Simulation summary

BEEF-vdW gives PbAtI (Cm, #8) a calculated VBM–CBM gap of 2.15 eV.
r²SCAN+rVV10 predicts that tetradymite-type Bi2Te2Se has a unit-cell parameter a of 4.303 Å and a unit-cell parameter c of 30.85 Å. In experiments on Bi2Te2Se (R-3m), a = 4.28, c = 29.86 Å.
N12-SX gives N substituting for C (site 3 of 8) in Ta3Si5C8 (P3m1) (12.5% N) a D(E) averaged from about 0.4 eV below to about 0.4 eV above E_F of 0.220 states/eV per atom.
rVV10 gives Sb2SSeTe (C2/m, #12) (remark: without LO-TO splitting) a top zone-centre optical mode of 195 cm⁻¹.
HSE predicts that the (001) surface of Sc2ZnN (Cmcm) (4.4 Å film) (remark: doubtful: it includes the strain energy of another functional's geometry) has a specific surface energy of 1.34 J/m2.
LDA gives a neutral Sb-site vacancy in Au4InBiSb2 (I4/mmm, #139) (supercell of 32 atoms) a D(E) averaged from about 0.4 eV below to about 0.4 eV above E_F of 0.461 states/eV per atom.
GLLB-SC gives AsPN2F4 (Cm, #8) a calculated VBM–CBM gap of 7.08 eV.
BEEF-vdW gives the (100) surface of LaPtGa2Al (Imm2) (17.0 Å film) a D(E) averaged from about 0.2 eV below to about 0.2 eV above E_F of 0.601 states/eV per atom.
HSE predicts that a Cd dopant on a Ta site in A15 Ta3Sn (site fraction 1/24) has an energy of substitution of 1.06 eV.
DD-r²SCANH gives Na3Sr3AsSb2 (P-62m, #189) a calculated VBM–CBM gap of 1.99 eV.
HSE12s gives the (010) surface of ordered ScSe0.8S0.2 (Immm, #71) (5.3 Å thick film) a calculated VBM–CBM gap of 0.00 eV.
r²SCAN gives a neutral O-site vacancy (site 4 of 7) in Al2GeSiO7 (Cc, #9) (44-atom simulation cell, with respect to the elemental phases) an energy of formation of 5.14 eV.
HSE12s gives a sheet of Nb2CSe2 (R-3m) (3 layers) (remark: doubtful: the differences between the cells may be largely numerical noise or rounding) a work function φ of 5.20 eV.
GGA-PBEsol predicts that Nb2CoNi3 (P63/mmc) has a transverse elastic wave velocity in the polycrystal of 3.280 km/s and a Debye temperature from elastic constants of 471.2 K.
HSE predicts that the (11-20) surface of δ-Al3Ni2 (8.0 Å thick film) has a work function φ of 4.76 eV.
r²SCAN gives the (100) surface of MoIr8 (I4/mmm, #139) (12.2 Å thick film) a specific surface energy of 3.22 J/m2.
GGA-PBEsol gives ErCuGe (P6_3mc, #186) a spin polarization near the Fermi level of -89.48 % and a maximum atom-resolved spin moment of 2.617 μ_B.
PET-OMAD-S (machine-learned potential) predicts that a Bi dopant on a Pb site (site 4 of 4) in MgPb4S2Se3 (Cm, #8) (site fraction 1/12) has an energy of substitution of 0.55 eV.
GGA-PBEsol gives the (111) surface of L12 Fe3Ni (6.0 Å thick film) an average distance from each atom to its closest neighbor of 2.454 Å, a distance between the top and bottom atomic planes of the slab of 4.161 Å and a shortest nearest-neighbor distance of 2.445 Å.
HSE03 predicts that the (100) surface of Pd3Ni (I4/mmm, #139) (5.7 Å thick film) has a calculated VBM–CBM gap of 0.00 eV.
r²SCAN gives an As dopant on a S site (4-fold site) in Sc2MnS4 (C2/m, #12) (site fraction 1/16) a total spin moment m_s of the cell of 0.994 μ_B and a maximum atom-resolved spin moment of 4.408 μ_B.
HSE predicts that the neutral Cu interstitial in In7P3As4 (Imm2, #44) (supercell of 28 atoms) has a calculated largest E_g near the Fermi energy of 0.548 eV and a calculated E_gap (HOMO-LUMO) of 0.000 eV.
HSE gives a film with its surfaces parallel to the (100) planes of Ta6Ru5Rh (t_film ≈ 12 Å, surface ∥ parent {110}_tet, Co replacing the outermost Ru) a calculated VBM–CBM gap of 0.00 eV.
r²SCAN+SOC gives a neutral Zr-site vacancy (next to 3 N) in Zr4Sn2CN (P-3m1, #164) (supercell of 32 atoms) a D(E) averaged from about 0.4 eV below to about 0.4 eV above E_F of 0.391 states/eV per atom.
r²SCAN gives a neutral Ir-site vacancy (site 4 of 4) in ZrTa2Ir9 (P4/mmm, #123) (supercell of 24 atoms) a D(E) averaged from about 0.4 eV below to about 0.4 eV above E_F of 0.568 states/eV per atom.
EAM (force field) gives the (110) surface of Fe2Co (I4/mmm, #139) (4.0 Å thick film) a specific surface energy of 1.67 J/m2.
PBEsol+D3 predicts that the (11-20) surface of KLi2AsBr6 (R-3) (6.7 Å film) has a CBM depth below vacuum of 4.04 eV.
GGA-PBEsol gives the (110) surface of TiRhAs (F-43m) (8.2 Å film) (remark: doubtful: the gap is so narrow that the bands may be crossed or inverted) a calculated VBM–CBM gap of 0.13 eV.
TM gives a film with its surfaces parallel to the (001) planes of PtN2 (~12 Å thick, outermost N replaced by As) an ionization potential of 4.52 eV.
r²SCAN+SOC gives a Cl dopant on a F site in ScF3 (Pm-3m, #221) (site fraction 1/24) an energy of substitution of 2.87 eV.
r²SCAN+rVV10 gives ZrPt2S2Se4 (P3m1) (remark: doubtful: it includes the strain energy of another functional's geometry) an enthalpy of formation of -0.87 eV atom⁻¹.
rVV10 gives a two-dimensional (2D) nanosheet of Ti2Sn2SSe7 (Cm, #8) (2 layers thick) a D(E) averaged from about 0.2 eV below to about 0.2 eV above E_F of 0.236 states/eV per atom.